Computed values

We ran HSE06 on r2SCAN geometries on a Zn atom (bonded to 3 O at 1.84 to 1.96 Å) in low-density a-InGaZnO4 (ρ = 4.75 g/cm³) (defect-free, melt-quenched sample 7) (remark: such values missed their lab check; a learned potential made the glass) and found that its quadrupole coupling C_Q of ⁶⁷Zn is 53.3 MHz. We ran r²SCAN on a Zn atom (bonded to 5 O at 2.01 to 2.15 Å) (the higher in coupling of 2 such) in amorphous oxide of In and Zn in the atomic ratio 1:3 (defect-free, melt-quenched sample 2) (remark: such values missed their lab check; a learned potential made the glass) and found that its quadrupole coupling C_Q of ⁶⁷Zn is 26.9 MHz and its field-gradient asymmetry η is 0.13. We ran HSE06 on r2SCAN geometries on a Zn atom (bonded to 4 O; 3.57 Å from the defect) at an O vacancy holding one H (charge -1; as H on metal; the missing O was bonded to 2 Ga and 1 Zn; nearest metals Ga at 1.7 Å, Zn at 1.8 Å, Ga at 2.5 Å, Zn at 3.1 Å and Zn at 3.3 Å) in amorphous Ga-Zn oxide (Ga:Zn = 1:5) (remark: such values missed their lab check; a learned potential made the glass; metals trap two of the electrons, and in HSE06 such forms are almost never as stable as charge +1) and found that its quadrupole coupling C_Q of ⁶⁷Zn is 26.2 MHz. We ran r²SCAN on a Zn atom (neighbours O at 1.85, 1.90 and 2.04 Å; nearest metal Ga at 3.15 Å; 1.81 Å from the defect) at an O vacancy (charge +2; the missing O was bonded to 2 In, 1 Ga and 1 Zn; nearest metals Zn at 1.8 Å, Ga at 2.5 Å, In at 2.6 Å, In at 2.7 Å and Zn at 3.5 Å) in amorphous In-Ga-Zn oxide (In:Ga:Zn = 4:2:3) (remark: such values missed their lab check; a learned potential made the glass; the structure isn't a minimum in HSE06) and found that its quadrupole coupling C_Q of ⁶⁷Zn is 48.7 MHz and its field-gradient asymmetry η is 0.77.